First-principles data

| formula | symmetry | method | remark | ΔEf [eV/atom] |
|---|---|---|---|---|
| Sc₄IrAg₃ | #123 | MS0 | - | -0.56 |
| double perovskite LiLa₂RuO₆ | - | r²SCAN | not the ground state | -2.71 |
| Hf₂TeSe | #7 | RPA@r2SCAN | - | -0.93 |
| Sr₂CaNi₃Si₆ | #12 | rVV10 | doubtful: it includes the strain energy of another functional's geometry | -0.48 |
| HfRu₂As₂ | #139 | RPA@r2SCAN | - | -0.33 |
| InSn3C3N | Pm | LAK | doubtful: it includes the strain energy of another functional's geometry | 0.54 |
| GaB₂NP₂ | #156 | HSE06 | doubtful: it includes the strain energy of another functional's geometry | -0.50 |
| cubic Laves phase CaRh₂ | - | HSE06 | - | -0.46 |